Computed values

compound  system  theory  remark  result
Mg–Fe pair (neutral atoms, isolated)  lowest electronic state found, relative to the separated-atom limit  scalar-relativistic Hartree-Fock  not checked against measurements  two-body interaction energy at 1.6 Å separation 7.889 eV; two-body interaction energy at 1.8 Å separation 5.080 eV; two-body interaction energy at 2 Å separation 3.124 eV; two-body interaction energy at 2.2 Å separation 1.930 eV; two-body interaction energy at 2.4 Å separation 1.295 eV
Cu–Mo pair (neutral atoms, isolated)  lowest electronic state found, relative to the separated-atom limit  scalar-relativistic CCSD(T)  not checked against measurements  two-body interaction energy at 0.3 Å separation 7827.7 eV; two-body interaction energy at 0.35 Å separation 5262.2 eV; two-body interaction energy at 0.4 Å separation 3652.1 eV; two-body interaction energy at 0.45 Å separation 2600.9 eV; two-body interaction energy at 0.5 Å separation 1909.2 eV; two-body interaction energy at 0.6 Å separation 1033.5 eV
Sn–Xe pair (neutral atoms, isolated)  lowest electronic state found, relative to the separated-atom limit  scalar-relativistic r2SCAN  not checked against measurements  two-body interaction energy at 0.35 Å separation 9747.6 eV; two-body interaction energy at 0.4 Å separation 6832.4 eV; two-body interaction energy at 0.45 Å separation 4938.7 eV; two-body interaction energy at 0.5 Å separation 3652.7 eV; two-body interaction energy at 0.6 Å separation 2057.0 eV; two-body interaction energy at 0.7 Å separation 1217.9 eV
an isolated pair of neutral Ga and I atoms  lowest electronic state found, relative to the separate atoms  scalar-relativistic CCSD(T)  not checked against measurements  two-body interaction energy at 1.3 Å separation 48.91 eV; two-body interaction energy at 1.4 Å separation 32.04 eV; two-body interaction energy at 1.5 Å separation 20.60 eV; two-body interaction energy at 1.6 Å separation 12.73 eV; two-body interaction energy at 1.8 Å separation 3.521 eV; two-body interaction energy at 2 Å separation -0.831 eV
Ca–Hf pair (neutral atoms, isolated)  lowest electronic state found, relative to the separated-atom limit  scalar-relativistic LDA  not checked against measurements; lacks spin-orbit coupling, which matters here  two-body interaction energy at 2.8 Å separation -1.049 eV
He–Ni pair (neutral atoms, isolated)  lowest electronic state found, relative to the separated-atom limit  scalar-relativistic Hartree-Fock  not checked against measurements  two-body interaction energy at 2 Å separation 0.789 eV; two-body interaction energy at 2.2 Å separation 0.529 eV; two-body interaction energy at 2.4 Å separation 0.349 eV; two-body interaction energy at 2.6 Å separation 0.226 eV; two-body interaction energy at 2.8 Å separation 0.144 eV
Na–Os pair (neutral atoms, isolated)  lowest electronic state found, relative to the separated-atom limit  scalar-relativistic ωB97M-V  not checked against measurements  two-body interaction energy at 0.25 Å separation 7966.3 eV; two-body interaction energy at 0.3 Å separation 5074.5 eV; two-body interaction energy at 0.35 Å separation 3387.5 eV; two-body interaction energy at 0.4 Å separation 2356.3 eV; two-body interaction energy at 0.45 Å separation 1686.1 eV; two-body interaction energy at 0.5 Å separation 1224.7 eV
B–W pair (neutral atoms, isolated)  lowest electronic state found, relative to the separated-atom limit  scalar-relativistic MP2  not checked against measurements; lacks spin-orbit coupling, which matters here  two-body interaction energy at 0.7 Å separation 187.4 eV; two-body interaction energy at 0.8 Å separation 110.3 eV; two-body interaction energy at 0.9 Å separation 65.36 eV; two-body interaction energy at 1 Å separation 38.85 eV; two-body interaction energy at 1.1 Å separation 22.64 eV; two-body interaction energy at 1.2 Å separation 12.83 eV